wurtzite GaN with Er on 16.7% of the cation sites, stress-free, one quasi-random Ga40Er8N48 cell; r2SCAN+rVV10 (remark: this method missed its lab check); optical permittivity perpendicular to c 5.72; optical permittivity along c 5.84
Gd-doped wurtzite GaN with Gd on 25% of cation sites, zero stress, one Ga36Gd12N48 special quasirandom structure (SQS); DFT-HSE06 (remark: the same calculation in r2SCAN+rVV10 missed its lab check); optical permittivity perpendicular to c 5.65; optical permittivity along c 5.70
wurtzite GaN with 2.08% Li and 4.17% Ti on the cation sublattice, zero stress, one Ga45Ti2LiN48 special quasirandom structure (SQS); DFT (LDA) (remark: the same calculation in r2SCAN+rVV10 missed its lab check); optical permittivity perpendicular to c 5.84; optical permittivity along c 6.05
B-doped wurtzite GaN with B on 16.7% of cation sites, (0001)-oriented film at -2% biaxial strain, single Ga40B8N48 special quasirandom structure; DFT-r2SCAN (remark: the same calculation in r2SCAN+rVV10 missed its lab check); optical permittivity perpendicular to c 5.21; optical permittivity along c 5.64
wurtzite AlN with Mg on 12.5% of the cation sites and Si on 12.5% of the cation sites, stress-free, one quasi-random Al36Mg6Si6N48 cell; r2SCAN+rVV10 (remark: this method missed its lab check); optical permittivity perpendicular to c 4.23; optical permittivity along c 4.43
w-Al0.67Sc0.33N:(Ti,C) with Ti substituting 8.33% of cations and C substituting 8.33% of anions, zero stress, one Al28Sc16Ti4C4N44 special quasirandom structure (SQS); DFT (LDA) (remark: the same calculation in r2SCAN+rVV10 missed its lab check); optical permittivity perpendicular to c 6.08; optical permittivity along c 6.56
wurtzite AlN with 8.33% Mg and 8.33% Hf on the cation sublattice, (0001)-oriented film at +3% biaxial strain, single Al40Mg4Hf4N48 special quasirandom structure; DFT (LDA) (remark: the same calculation in r2SCAN+rVV10 missed its lab check); optical permittivity perpendicular to c 4.87; optical permittivity along c 5.17
Fe-doped wurtzite AlN with Fe on 16.7% of cation sites, zero stress, one Al40Fe8N48 special quasirandom structure (SQS); DFT-r2SCAN (remark: the same calculation in r2SCAN+rVV10 missed its lab check; an electronic state is unsure); optical permittivity perpendicular to c 4.90; optical permittivity along c 5.18
wurtzite AlN with 16.7% In and 16.7% Gd on the cation sublattice, zero stress, one Al32In8Gd8N48 special quasirandom structure (SQS); DFT (LDA) (remark: the same calculation in r2SCAN+rVV10 missed its lab check); optical permittivity perpendicular to c 5.63; optical permittivity along c 5.78
wurtzite AlN with 12.5% Be and 12.5% Ge on the cation sublattice, zero stress, one Al36Be6Ge6N48 special quasirandom structure (SQS); r2SCAN+rVV10 (remark: this method missed its lab check); optical permittivity perpendicular to c 4.42; optical permittivity along c 4.63
wurtzite GaN with 4.17% Be and 4.17% Sn on the cation sublattice, zero stress, one Ga44Be2Sn2N48 special quasirandom structure (SQS); DFT-PBEsol (remark: the same calculation in r2SCAN+rVV10 missed its lab check); optical permittivity perpendicular to c 5.94; optical permittivity along c 6.14
w-Al0.67Sc0.33N:(Ca,O) with Ca substituting 2.08% of cations and O substituting 2.08% of anions, zero stress, one Al31Sc16CaN47O special quasirandom structure (SQS); DFT-HSE06 (remark: the same calculation in r2SCAN+rVV10 missed its lab check); optical permittivity perpendicular to c 4.73; optical permittivity along c 4.93
wurtzite GaN with Sc on 50% of the cation sites, with the dopants filling adjacent basal planes in turn, stress-free, Ga24Sc24N48 cell; r2SCAN+rVV10 (remark: this method missed its lab check); optical permittivity perpendicular to c 6.00; optical permittivity along c 5.93
wurtzite Al0.75Sc0.25N with Gd on 4.17% of the cation sites, stress-free, one quasi-random Al34Sc12Gd2N48 cell; r2SCAN+rVV10 (remark: this method missed its lab check); optical permittivity perpendicular to c 4.96; optical permittivity along c 5.13
B4-type AlN with 33.3% of its cation sites occupied by Sc, columnar dopant ordering along the c axis, variable-cell relaxation to zero stress, Al32Sc16N48 supercell; DFT-HSE06 (remark: the same calculation in r2SCAN+rVV10 missed its lab check); optical permittivity perpendicular to c 4.75; optical permittivity along c 4.92
wurtzite GaN with 16.7% Be and 16.7% Ti on the cation sublattice, zero stress, one Ga32Be8Ti8N48 special quasirandom structure (SQS); DFT (LDA) (remark: the same calculation in r2SCAN+rVV10 missed its lab check); optical permittivity perpendicular to c 6.40; optical permittivity along c 6.74
La-doped wurtzite GaN with La on 4.17% of cation sites, zero stress, one Ga46La2N48 special quasirandom structure (SQS); DFT-PBEsol (remark: the same calculation in r2SCAN+rVV10 missed its lab check); optical permittivity perpendicular to c 6.11; optical permittivity along c 6.28
wurtzite GaN with 25% Mg and 25% Sn on the cation sublattice, zero stress, one Ga24Mg12Sn12N48 special quasirandom structure (SQS); r2SCAN+rVV10 (remark: this method missed its lab check); optical permittivity perpendicular to c 5.87; optical permittivity along c 6.11
wurtzite AlN with 8.33% Ca and 8.33% Zr on the cation sublattice, (0001)-oriented film at -3% biaxial strain, single Al40Ca4Zr4N48 special quasirandom structure; DFT-r2SCAN (remark: the same calculation in r2SCAN+rVV10 missed its lab check); optical permittivity perpendicular to c 4.65; optical permittivity along c 4.90
wurtzite-type AlN with boron on 8.33% of the cation sites, filling adjoining basal planes sequentially, variable-cell relaxation to zero stress, Al44B4N48 supercell; DFT-HSE06 (remark: the same calculation in r2SCAN+rVV10 missed its lab check); optical permittivity perpendicular to c 4.21; optical permittivity along c 4.36
wurtzite AlN with 8.33% Mg and 8.33% Si on the cation sublattice, zero stress, one Al40Mg4Si4N48 special quasirandom structure (SQS); DFT-r2SCAN (remark: the same calculation in r2SCAN+rVV10 missed its lab check); optical permittivity perpendicular to c 4.20; optical permittivity along c 4.40
wurtzite Al0.75Sc0.25N with 8.33% Ca and 8.33% Ti on the cation sublattice, zero stress, one Al28Sc12Ti4Ca4N48 special quasirandom structure (SQS); r2SCAN+rVV10 (remark: this method missed its lab check); optical permittivity perpendicular to c 5.26; optical permittivity along c 5.53
Yb-doped wurtzite AlN with Yb on 33.3% of cation sites, zero stress, one Al32Yb16N48 special quasirandom structure (SQS); DFT-HSE06 (remark: the same calculation in r2SCAN+rVV10 missed its lab check); optical permittivity perpendicular to c 4.80; optical permittivity along c 4.96
wurtzite AlN with Y on 16.7% of the cation sites, (0001) film at -2% biaxial strain, one quasi-random Al40Y8N48 cell; DFT-PBEsol (remark: the same calculation in r2SCAN+rVV10 missed its lab check); optical permittivity perpendicular to c 5.13; optical permittivity along c 5.32